Calculated properties

Task: estimate the r2SCAN+rVV10 result for a self-trapped hole (STH) in ordered Mg0.5Zn0.5Se in I-42d (remark: no self-trapped carrier was found).
Answer: polaron self-trapping energy 0.00 eV